Calculated properties

A defect pair of Zn substituting for Sn and Nb substituting for Sn in rutile SnO2 (charge +1, spin 1, about C1 symmetry, nucleus: Sn with 6 O at 2.03 to 2.08 Å, 4.7 Å from the atom with the most spin) was studied in PBEsol on HSE06 geometries (remark: not a gapped ground state in this method), where its net spin within the atom's Voronoi cell equals -0.001 electrons.

A defect pair of an O vacancy and La substituting for Hf in ordered Hf0.5Zr0.5O2 [Pc] (polar orthorhombic phase, Hf and Zr in alternate (001) planes, charge +2, spin 1/2, on the O site with 2 Hf and 1 Zr at a mean 2.11 Å, about C1 symmetry, nucleus: Hf with 7 O at 2.09 to 2.20 Å, 2.14 Å from the atom with the most spin) was studied in HSE06 (remark: the defect's images may have set the spin's place), where its net spin within the atom's Voronoi cell equals -0.009 electrons, its spin-up minus spin-down p occupation in the atom's PAW sphere equals -0.001 electrons and its d-projected spin magnetization within the atom's PAW sphere equals -0.009 electrons.

Within DD-PBE0 on HSE06 geometries, a P-on-Ga antisite in zinc-blende GaP [F-43m] (charge -1, spin 1/2, about C3v symmetry, nucleus: P with 3 Ga at 2.32 Å, 3.2 Å from the atom with the most spin) is found to have a net spin within the atom's Voronoi cell of 0.025 electrons.

Within HSE06, vanadium substituting for Ti in anatase (TiO2) (charge +2, spin 1/2, about C1 symmetry, nucleus: Ti with 6 O at 1.88 to 2.23 Å, 2.23 Å from the atom with the most spin) (remark: a lower, rearranged state exists) is found to have a net spin within the atom's Voronoi cell of -0.009 electrons, a s-orbital spin population in the atom's PAW sphere of -0.001 electrons, a spin-up minus spin-down p occupation in the atom's PAW sphere of -0.002 electrons and a d-projected spin magnetization within the atom's PAW sphere of -0.008 electrons.

Within r2SCAN on HSE06 geometries, a defect pair of Cr in an interstitial position and a substitutional Au impurity in diamond cubic Si (charge +1, spin 1, about C3v symmetry, nucleus: Si with 4 Si at 2.34 to 2.35 Å, 4.82 Å from the atom with the most spin, mean of 3 alike) (remark: may be spin-contaminated) is found to have a net spin within the atom's Voronoi cell of -0.009 electrons.

Ir in an interstitial position in 4H-SiC [P6_3mc] (4H polytype, charge +2, spin 1/2, about Cs symmetry, nucleus: Si with 4 C at 1.76 to 2.04 Å and 1 Ir at 2.18 Å, 2.18 Å from the atom with the most spin) was studied in r2SCAN on HSE06 geometries (remark: this charge is never the stable one; sensitive to the k-mesh), where its net spin within the atom's Voronoi cell equals 0.033 electrons.

Pd substituting for Ga in wurtzite GaN (charge 0, spin 3/2, about C3v symmetry, nucleus: Ga with 4 N at 1.93 to 1.95 Å, 3.2 Å from the atom with the most spin, mean of 3 alike) was studied in DD-PBE0 on HSE06 geometries, where its net spin within the atom's Voronoi cell equals 0.005 electrons.

Within r2SCAN on HSE06 geometries, Y substituting for Al in wurtzite AlN [P6_3mc] (charge +1, spin 1/2, about Cs symmetry, nucleus: Y with 5 N at 2.14 to 2.84 Å, part of the defect, 2.21 Å from the atom with the most spin) is found to have a net spin within the atom's Voronoi cell of 0.049 electrons.

A defect pair of the C self-interstitial and a substitutional As impurity in diamond (C) (charge +2, spin 1/2, about Cs symmetry, nucleus: C with 3 C at 1.52 to 1.53 Å and 1 As at 1.81 Å, 4.11 Å from the atom with the most spin) was studied in r2SCAN on HSE06 geometries, where its net spin within the atom's Voronoi cell equals 0.038 electrons.

Within HSE06, Pd substituting for Hf in m-HfO2 (charge -1, spin 1/2, about C1 symmetry, nucleus: Hf with 7 O at 1.99 to 2.30 Å, 3.92 Å from the atom with the most spin) is found to have a net spin within the atom's Voronoi cell of 0.008 electrons, a spin-up minus spin-down p occupation in the atom's PAW sphere of 0.001 electrons and a d-projected spin magnetization within the atom's PAW sphere of 0.009 electrons.

Y on La's site next to Y on La's site in hexagonal La2O3 [P-3m1] (charge +1, spin 1/2, about Cs symmetry, nucleus: La with 7 O at 2.36 to 2.69 Å, 2.64 Å from the atom with the most spin) was studied in r2SCAN on HSE06 geometries, where its net spin within the atom's Voronoi cell equals -0.006 electrons.

W on Zr's site in monoclinic ZrO2 [P21/c] (charge +1, spin 1/2, about C1 symmetry, nucleus: Zr with 7 O at 2.05 to 2.27 Å, 3.44 Å from the atom with the most spin) was studied in DD-PBE0 on HSE06 geometries, where its net spin within the atom's Voronoi cell equals 0.007 electrons.

A defect pair of a P-on-In antisite and N substituting for P in zinc-blende InP [F-43m] (charge +1, spin 1/2, about C3v symmetry, nucleus: In with 1 N at 2.21 Å and 3 P at 2.56 to 2.58 Å, 2.21 Å from the atom with the most spin, mean of 3 alike) was studied in r2SCAN on HSE06 geometries (remark: this charge is never the stable one), where its net spin within the atom's Voronoi cell equals -0.014 electrons.

Within PBEsol on HSE06 geometries, a defect pair of Zr substituting for Si and S substituting for O in α-quartz SiO2 (charge -1, spin 1/2, about C1 symmetry, nucleus: Si with 3 O at 1.63 Å and 1 S at 2.02 Å, 3.37 Å from the atom with the most spin) is found to have a net spin within the atom's Voronoi cell of 0.055 electrons.

Cr substituting for Ga in zinc-blende GaAs (charge 0, spin 3/2, about C3v symmetry, nucleus: Ga with 4 As at 2.45 to 2.47 Å, 3.99 Å from the atom with the most spin, mean of 6 alike) was studied in DD-PBE0 on HSE06 geometries, where its net spin within the atom's Voronoi cell equals 0.002 electrons.

Cd on Si's site in beta-Si3N4 [P63/m] (charge 0, spin 1, about Cs symmetry, nucleus: Cd with 4 N at 2.03 to 2.13 Å, part of the defect, 2.1 Å from the atom with the most spin) was studied in DD-PBE0 on HSE06 geometries, where its net spin within the atom's Voronoi cell equals 0.034 electrons.

A defect pair of B substituting for Si and Al substituting for Si in sinoite (Si2N2O) (charge +1, spin 3/2, about C1 symmetry, nucleus: Si with 1 O at 1.60 Å and 3 N at 1.70 to 1.77 Å, 3.45 Å from the atom with the most spin) was studied in DD-PBE0 on HSE06 geometries, where its net spin within the atom's Voronoi cell equals -0.004 electrons.

Within PBEsol on HSE06 geometries, F substituting for O in zircon-type ZrSiO4 (charge 0, spin 1/2, about Cs symmetry, nucleus: Si with 4 O at 1.63 to 1.64 Å, 3.65 Å from the atom with the most spin) (remark: this charge is never the stable one) is found to have a net spin within the atom's Voronoi cell of 0.002 electrons.

Within r2SCAN on HSE06 geometries, a defect pair of an O vacancy and Al substituting for Y in cubic Y2O3 [Ia-3] (charge -1, spin 1/2, on the Y site with 6 O at a mean 2.28 Å, about C1 symmetry, nucleus: Y with 5 O at 2.15 to 2.37 Å, 3.62 Å from the atom with the most spin) is found to have a net spin within the atom's Voronoi cell of 0.086 electrons.

A defect pair of an O vacancy and Y substituting for Hf in hafnon (HfSiO4) (charge 0, spin 1/2, about Cs symmetry, nucleus: Y with 7 O at 2.17 to 2.36 Å, part of the defect, 3.66 Å from the atom with the most spin) was studied in HSE06 (remark: this charge is never the stable one), where its net spin within the atom's Voronoi cell equals 0.065 electrons, its s-orbital spin population in the atom's PAW sphere equals 0.002 electrons, its spin-up minus spin-down p occupation in the atom's PAW sphere equals 0.013 electrons, its d-projected spin magnetization within the atom's PAW sphere equals 0.017 electrons and its f-orbital spin population in the atom's PAW sphere equals 0.002 electrons.

A defect pair of Zn substituting for In and N substituting for O in c-In2O3 (charge -1, spin 1/2, on the In site with 6 O at a mean 2.19 Å, about C1 symmetry, nucleus: Zn with 5 O at 2.01 to 2.22 Å, part of the defect, 2.63 Å from the atom with the most spin) was studied in r2SCAN on HSE06 geometries, where its net spin within the atom's Voronoi cell equals 0.017 electrons.

Within HSE06, Co substituting for Al in alpha-Al2O3 [R-3c] (charge +1, spin 1/2, about C3 symmetry, nucleus: Al with 6 O at 1.84 to 1.98 Å, 2.8 Å from the atom with the most spin, mean of 3 alike) is found to have a net spin within the atom's Voronoi cell of 0.001 electrons, a s-orbital spin population in the atom's PAW sphere of 0.001 electrons and a spin-up minus spin-down p occupation in the atom's PAW sphere of 0.001 electrons.

Pt substituting for Si in zinc-blende Si0.5Ge0.5 [F-43m] (an ordered alloy, charge +1, spin 1/2, about C3v symmetry, nucleus: Si with 4 Ge at 2.40 Å, 7.92 Å from the atom with the most spin, mean of 3 alike) was studied in r2SCAN on HSE06 geometries (remark: sensitive to the k-mesh), where its net spin within the atom's Voronoi cell equals 0.009 electrons.

Within DD-PBE0 on HSE06 geometries, Ti in an interstitial position in diamond-cubic Ge [Fd-3m] (at the measured lattice, charge +2, spin 1, about C3v symmetry, nucleus: Ti with 10 Ge at 2.57 to 2.93 Å, part of the defect and with the most spin) is found to have a net spin within the atom's Voronoi cell of 1.339 electrons.